Calculated properties

## Tl₂MnCl₆ in No. 225
r2SCAN+U+rVV10 results
⟨q_Bader⟩(Tl): 0.80 e
⟨q_Bader⟩(Mn): 1.66 e
⟨q_Bader⟩(Cl): -0.54 e

## K2PbPuCl8 in P2/m
r2SCAN+U results
⟨q_Bader⟩(K): 0.87 e
⟨q_Bader⟩(Pb): 1.37 e
⟨q_Bader⟩(Pu): 2.31 e
⟨q_Bader⟩(Cl): -0.68 e

## CsKAsP₂ in No. 69
r2SCAN+rVV10 results
⟨q_Bader⟩(Cs): 0.74 e
⟨q_Bader⟩(K): 0.79 e
⟨q_Bader⟩(As): -0.38 e
⟨q_Bader⟩(P): -0.57 e

## Mg2Pd5Sb in Pbam
DFT-r2SCAN results
⟨q_Bader⟩(Mg): 1.61 e
⟨q_Bader⟩(Pd): -0.71 e
⟨q_Bader⟩(Sb): 0.31 e

## PmMnO₃ in No. 62
r2SCAN+U results
⟨q_Bader⟩(Pm): 2.21 e
⟨q_Bader⟩(Mn): 1.79 e
⟨q_Bader⟩(O): -1.33 e

## Cu₂AsS₃ in No. 36
DFT-r2SCAN results
⟨q_Bader⟩(Cu): 0.61 e
⟨q_Bader⟩(As): 0.83 e
⟨q_Bader⟩(S): -0.68 e

## C11H19NO6 in P-1
r2SCAN+rVV10 results
⟨q_Bader⟩(C): 0.49 e
⟨q_Bader⟩(H): 0.18 e
⟨q_Bader⟩(O): -1.27 e
⟨q_Bader⟩(N): -1.15 e

## Dy(SeO₃)Cl in No. 62
DFT-r2SCAN results
⟨q_Bader⟩(Dy): 2.26 e
⟨q_Bader⟩(Se): 2.14 e
⟨q_Bader⟩(Cl): -0.77 e
⟨q_Bader⟩(O): -1.21 e

## MgInSn in No. 10
DFT-r2SCAN results
⟨q_Bader⟩(Mg): 1.44 e
⟨q_Bader⟩(In): -0.55 e
⟨q_Bader⟩(Sn): -0.89 e

## PtSbSe in No. 198
DFT-r2SCAN results
⟨q_Bader⟩(Pt): -0.45 e
⟨q_Bader⟩(Sb): 0.84 e
⟨q_Bader⟩(Se): -0.39 e

## Ca₅Zn₄ in No. 12
DFT-r2SCAN results
⟨q_Bader⟩(Ca): 1.26 e
⟨q_Bader⟩(Zn): -1.58 e

## Pd₄Au₅Zn₂ in No. 10
DFT-r2SCAN results
⟨q_Bader⟩(Pd): -0.11 e
⟨q_Bader⟩(Au): -0.12 e
⟨q_Bader⟩(Zn): 0.52 e

## Ti2Nb2C3 in C2/m
DFT-r2SCAN results
⟨q_Bader⟩(Ti): 1.62 e
⟨q_Bader⟩(Nb): 1.26 e
⟨q_Bader⟩(C): -1.92 e

## LaCu₂Si₂ in No. 139
DFT-r2SCAN results
⟨q_Bader⟩(La): 1.51 e
⟨q_Bader⟩(Cu): -0.28 e
⟨q_Bader⟩(Si): -0.48 e

## neptunium trifluoride in No. 194
r2SCAN+U results
⟨q_Bader⟩(Np): 2.41 e
⟨q_Bader⟩(F): -0.80 e

## Ca₃Hf₃TaN₈ in No. 166
DFT-r2SCAN results
⟨q_Bader⟩(Ca): 1.47 e
⟨q_Bader⟩(Hf): 2.39 e
⟨q_Bader⟩(Ta): 2.54 e
⟨q_Bader⟩(N): -1.77 e